Calculated properties

non-crystalline Al$_2$O$_3$ with 7.2 surface OH groups per square nanometer, Mo(CO)6 adsorbed on a full inhibitor layer of butanoic acid (bound by nPrCOOH + OH* → C4H7O2* + H2O; 4.5 per nm²), less one molecule per cell,, simulation cell cross-section 1.11 nm² / transition-state theory on HSE06-D3(BJ)//r2SCAN+rVV10 (remark: not checked against measurements; one patch of a glass that a learned potential made; the reference layer relaxed to a lower form; the slab has a lower form; with estimated vibrations) / k$_B$ T² d ln k$_{des}$/dT for molecular desorption at 250 °C 0.77 eV / log10 of the rate constant for non-dissociative desorption in s⁻¹ at 150 °C 7.2 / log10 of the rate constant for non-dissociative desorption in s⁻¹ at 250 °C 9.0 / log10 of the rate constant for non-dissociative desorption in s⁻¹ at 350 °C 10.2
dried amorphous SiO2, with strained, exposed Si and 1.4 free OH per nm², MoO2Cl2 adsorbed on a full inhibitor layer of (dimethylamino)trimethylsilane (bound by SiMe3(NMe2) → SiC3H9* + C2H6N*; 0.7 per nm²), 1.45 nm² cell / transition-state theory on HSE06-D3(BJ)//r2SCAN+rVV10 (remark: not checked against measurements; one patch of a glass that a learned potential made; the slab has a lower form; with estimated vibrations) / k$_B$ T² d ln k$_{des}$/dT for molecular desorption at 400 °C 0.88 eV / log10 of the rate constant for non-dissociative desorption in s⁻¹ at 250 °C 8.0 / log10 of the rate constant for non-dissociative desorption in s⁻¹ at 400 °C 9.9 / log10 of the rate constant for non-dissociative desorption in s⁻¹ at 550 °C 11.0
bare Ru(0001), RuO4 adsorbed on a full inhibitor layer of N,N-dimethylaniline (bound by PhNMe2 → C8H10N* + ½ H2; 1.9 per nm²), 1.57 nm² cell / transition-state theory on rev-vdW-DF2//r2SCAN+rVV10 (remark: not checked against measurements; its electronic state is in doubt; with estimated vibrations) / k$_B$ T² d ln k$_{des}$/dT for molecular desorption at 250 °C 2.12 eV / log10 of the rate constant for non-dissociative desorption in s⁻¹ at 150 °C -7.5 / log10 of the rate constant for non-dissociative desorption in s⁻¹ at 250 °C -2.7 / log10 of the rate constant for non-dissociative desorption in s⁻¹ at 350 °C 0.6
bare W(110) slab, (cyclopentadienyl)tris(dimethylamido)hafnium adsorbed on a full inhibitor layer of bis(dimethylamino)dimethylsilane (bound by SiMe2(NMe2)2 → SiC4H12N* + C2H6N*; 1.3 per nm²), less one molecule per cell,, simulation cell cross-section 1.48 nm² / transition-state theory on r2SCAN+rVV10 (remark: not checked against measurements; with estimated vibrations) / k$_B$ T² d ln k$_{des}$/dT for molecular desorption at 250 °C 2.26 eV / log10(A$_{des}$ / s⁻¹) for molecular desorption at 250 °C 24.0 / log10 of the rate constant for non-dissociative desorption in s⁻¹ at 150 °C -3.0 / log10 of the rate constant for non-dissociative desorption in s⁻¹ at 250 °C 2.2 / log10 of the rate constant for non-dissociative desorption in s⁻¹ at 350 °C 5.7
non-crystalline HfO$_2$ with 6.7 surface OH groups per square nanometer, WF6 adsorbed, simulation cell cross-section 1.19 nm² / transition-state theory on optB88-vdW//r2SCAN+rVV10 (remark: not checked against measurements; includes a rearrangement of the surface; one patch of a glass that a learned potential made) / k$_B$ T² d ln k$_{des}$/dT for molecular desorption at 250 °C 2.03 eV / log10 of the rate constant for non-dissociative desorption in s⁻¹ at 150 °C -6.8 / log10 of the rate constant for non-dissociative desorption in s⁻¹ at 250 °C -2.2 / log10 of the rate constant for non-dissociative desorption in s⁻¹ at 350 °C 1.0 / log10 of the rate constant for non-dissociative desorption in s⁻¹ at 450 °C 3.2
NH$_2$/NH-terminated amorphous Si$_3$N$_4$ (4.3 NH$_2$/nm², 4.3 NH/nm²), TiBr4 adsorbed, simulation cell cross-section 1.16 nm² / transition-state theory on HSE06-D3(BJ)//r2SCAN+rVV10 (remark: not checked against measurements; includes a surface proton's move; one patch of a glass that a learned potential made; the slab has a lower form) / k$_B$ T² d ln k$_{des}$/dT for molecular desorption at 250 °C 2.12 eV / log10 of the rate constant for non-dissociative desorption in s⁻¹ at 150 °C -7.6 / log10 of the rate constant for non-dissociative desorption in s⁻¹ at 250 °C -2.7 / log10 of the rate constant for non-dissociative desorption in s⁻¹ at 350 °C 0.6 / log10 of the rate constant for non-dissociative desorption in s⁻¹ at 450 °C 2.9